Computed values

Compound  Symmetry  Functional  Remark  Result
ThPoS  Pnma  r²SCAN+rVV10  -  hole effective mass along the c axis 0.31 m0; hole effective mass along the b axis 0.39 m0; m_h* along a 0.97 m0
lanthanum cobalt oxide La4Co3O10  Fmm2  r²SCAN+U  -  μ_0M_s 0.28 T; spin polarization ratio at the Fermi level 100 %
FrBiS2  R-3m  r²SCAN+rVV10  -  energy above the convex hull 0.0 meV/atom; ρ 6.67 g/cc; energy of formation including the spin-orbit interaction -0.805 eV/atom
KLi2AsSe4  I-42m  r²SCAN+rVV10  -  average volume per atom 25.2 Å³/atom
erbium tungsten oxide Er2WO6  P2/c  r²SCAN  4f levels left out  energy above the convex hull 0.0 meV/atom; ρ 9.38 g/cc; energy of formation including the spin-orbit interaction -3.350 eV/atom
magnesium copper antimonide MgCu9Sb2  R-3m  r²SCAN  -  average Bader charge of Mg 1.62 e; average Bader charge of Cu -0.18 e; average Bader charge of Sb -0.02 e
CePd6Cd  P4/mmm  r²SCAN  -  ρ × λ (worst axis) 31.3 ×10⁻¹⁶ Ω m²
intermetallic Sc4Rh2ZnGa  R-3m  r²SCAN  -  unscreened plasma energy of the conduction electrons 4.51 eV; energy of the lowest-lying plasmon 13.50 eV; quasi-static Q_LSPR (−ε_1/ε_2) at 633 nm 0.07; absorptance averaged over the solar spectrum in the opaque limit 43 %; visible transmittance T_vis at a film thickness of 10 nm 52 %; spectral extent of optical hyperbolicity 0.00 eV